Within r2SCAN, Co4ScSb2 in P4_2/mnm, No. 136 is found to have a Sc 3d electron count per atom (filled states) of 2.0, a centroid of the occupied Sc 3d PDOS (EF = 0) of -2.28 eV, a Co 3d electron count per atom (filled states) of 7.9, a centroid of the occupied Co 3d PDOS (EF = 0) of -2.34 eV, a Sb 5s electron count per atom (filled states) of 1.6 and a centroid of the occupied Sb 5s PDOS (EF = 0) of -10.75 eV.
C9H13Cl2CuN3 in P-1, No. 2 was studied in r2SCAN+rVV10, where its C 2p electron count per atom (filled states) equals 2.7, its DOS-weighted average of E − E_VBM over occupied C 2p states equals -5.63 eV, its Cl 3p electron count per atom (filled states) equals 5.7 and its DOS-weighted average of E − E_VBM over occupied Cl 3p states equals -1.64 eV.
Y5Te2 in C2/c, No. 15 was studied in r2SCAN+rVV10, where its Y 4d electron count per atom (filled states) equals 2.1, its centroid of the occupied Y 4d PDOS (EF = 0) equals -1.43 eV, its Te 5s electron count per atom (filled states) equals 1.6, its centroid of the occupied Te 5s PDOS (EF = 0) equals -12.65 eV, its Te 5p electron count per atom (filled states) equals 4.4 and its centroid of the occupied Te 5p PDOS (EF = 0) equals -4.46 eV.
Within r2SCAN, Am2CeO6 in P-3m1, No. 164 is found to have a Ce 5d electron count per atom (filled states) of 1.3, a centroid of the occupied Ce 5d PDOS (EF = 0) of -3.97 eV, a Ce 4f electron count per atom (filled states) of 0.9, a centroid of the occupied Ce 4f PDOS (EF = 0) of -2.36 eV, an Am 6d electron count per atom (filled states) of 1.2 and a centroid of the occupied Am 6d PDOS (EF = 0) of -4.15 eV.